We ran DFT (PBEsol) on rhombohedral ordered In$_{0.5}$Al$_{0.5}$P$_{0.5}$Sb$_{0.5}$(11-20) (R3m) (8.4 Å thick) and found that its surface energy γ is 0.39 J m-2.